ordered ZnTe0.25S0.25Se0.5 (P3m1), 1:1 superlattice; Stillinger-Weber (force field); elastic tensor component C44 30.57 GPa; Poisson's ratio ν_H in the Hill approximation 0.320; polycrystalline P-wave velocity 5.184 km s⁻¹; transverse sound velocity v_t of the polycrystalline aggregate 2.668 km s⁻¹; θ_D from the mean sound velocity 309.8 K
AlInNSb (P3m1); MACE-MPA-0 (machine-learned potential); elastic tensor component C44 24.57 GPa; Poisson's ratio ν_H in the Hill approximation 0.345; polycrystalline P-wave velocity 4.122 km s⁻¹; transverse sound velocity v_t of the polycrystalline aggregate 2.006 km s⁻¹; θ_D from the mean sound velocity 238.5 K
PdCuNi2Co2 (P3m1), 1:1 superlattice; EAM (force field); elastic tensor component C44 51.42 GPa
PdAgCo2 (P-6m2), 1:1 superlattice; PET-OMat-S (machine-learned potential); elastic tensor component C44 44.07 GPa; Poisson's ratio ν_H in the Hill approximation 0.328; polycrystalline P-wave velocity 4.686 km s⁻¹; transverse sound velocity v_t of the polycrystalline aggregate 2.373 km s⁻¹; θ_D from the mean sound velocity 328.9 K
Ni2CuCoFe4 (P4/mmm), 1:1 superlattice; MACE-MPA-0 (machine-learned potential); elastic tensor component C44 103.2 GPa
Zn4S2TeSe (I-42m); PET-OMAD-S (machine-learned potential); elastic tensor component C44 38.22 GPa; ω_max(Γ) of the simulation cell 293.8 1/cm; Poisson's ratio ν_H in the Hill approximation 0.302; polycrystalline P-wave velocity 4.522 km s⁻¹; transverse sound velocity v_t of the polycrystalline aggregate 2.409 km s⁻¹; θ_D from the mean sound velocity 285.9 K
CoFeMn (I4mm); PET-OMat-S (machine-learned potential); elastic tensor component C44 124.7 GPa; ω_max(Γ) of the simulation cell 258.4 1/cm
AlGaScN3 (I4mm); PET-OMat-S (machine-learned potential); elastic tensor component C44 180.9 GPa; ω_max(Γ) of the simulation cell 698.8 1/cm; Poisson's ratio ν_H in the Hill approximation 0.223; polycrystalline P-wave velocity 8.885 km s⁻¹; transverse sound velocity v_t of the polycrystalline aggregate 5.303 km s⁻¹; θ_D from the mean sound velocity 809.8 K
VNbTa2C4 (P-6m2), 1:1 superlattice; SevenNet-l3i5 (machine-learned potential); elastic tensor component C44 73.18 GPa
Mg2AuNi (P4/mmm); MACE-MPA-0 (machine-learned potential); elastic tensor component C44 60.36 GPa; ω_max(Γ) of the simulation cell 282.1 1/cm
MnFe2Co (P-6m2); PET-OMat-S (machine-learned potential); elastic tensor component C44 111.0 GPa
GaAlIn4Sb6 (P3m1), 1:1 superlattice; PBE; elastic tensor component C44 18.63 GPa